First-principles data

MACE-MPA-0 (machine-learned potential) gives ZnO (zinc oxide) (space group No. 216) an energy relative to the wurtzite structure of 4.23 meV/atom.

PBE+D3(BJ) gives Ga2SeS (space group No. 187) a volume of 22.9 Å³/atom.

GGA-PBE predicts that Er4NiGe (space group P4/mcc) has an energy of formation of -0.42 eV/atom.

r²SCAN gives C15 NbCr2 (space group Fd-3m) a density of states within about 0.2 eV of the Fermi level of 0.959 states/eV per atom.

GGA-PBEsol predicts that ZrTa3Si4 (space group No. 25) (external pressure of 1.5 GPa) has a longest distance from Ta to its first shell of neighbours of 2.958 Å and a change in volume of -0.905 %.

SevenNet-l3i5 (machine-learned potential) gives TiSiO4 (titanium orthosilicate) (space group No. 13) (external pressure of 4 GPa) a volume of 9.9 Å³/atom.

SCAN predicts that Si5C7 (space group No. 38) has a density of states within about 0.4 eV of the Fermi level of 0.210 states/eV per atom.

r²SCAN+D3(BJ)-ATM predicts that an isolated sheet of GaSe (gallium selenide) (uniaxially strained in-plane by +3%, normal to a shortest lattice vector) has an electron affinity of 3.75 eV.